First-principles data

compound, case, functional, result
dmap adsorbed on Ni-terminated δ-Ni2Si(100) (axes b < a < c) precovered with 15.3 Si per nm², "1.05 nm² cell, dmap: 1-dimethylamino-2-propoxide", rev-vdW-DF2, minimum adsorbate–surface O–Si distance 1.70 Å; minimum adsorbate–surface N–Si distance 2.19 Å; max. C-C bond length (adsorbate) 1.53 Å; C–O bond distance in the adsorbate 1.43 Å; max. C-N bond length (adsorbate) 1.50 Å
atomic O on Co–Si-terminated CoSi(100) in the presence of 3.4 adsorbed CO per nm², 1.17 nm² cell, rev-vdW-DF2, minimum adsorbate–surface O–Si distance 1.64 Å; minimum adsorbate–surface O–Co distance 1.88 Å